Computed values

BaBiO₂I (No. 63), at 600 K
functional: r2SCAN
frequency ω at which the normalized cumulative κL reaches 50%: 41 cm⁻¹
frequency ω at which the normalized cumulative κL reaches 90%: 321 cm⁻¹

GaSiTe (No. 166)
functional: r2SCAN+rVV10
rms atomic displacement of gallium per Cartesian direction at 0 K: 0.045 Å
rms atomic displacement of silicon per Cartesian direction at 0 K: 0.051 Å
rms atomic displacement of tellurium per Cartesian direction at 0 K: 0.040 Å

ordered Ba₀.₅Sr₀.₅S (No. 166)
functional: r2SCAN+rVV10
vibrational contribution to the free energy at 50 K: 27 meV/atom
vibrational contribution to the free energy at 100 K: 22 meV/atom
vibrational contribution to the free energy at 200 K: 1 meV/atom
vibrational contribution to the free energy at 298 K: -31 meV/atom
vibrational contribution to the free energy at 600 K: -175 meV/atom
vibrational contribution to the free energy at 1000 K: -424 meV/atom

Ba2AgInO4 (P4/mmm)
functional: HSE06
high-frequency dielectric constant ε∞: 4.10
RI: 2.03
Δn: 0.070
below-gap reflectance: 0.115
electronic polarizability volume: 18.1 Å³ per formula unit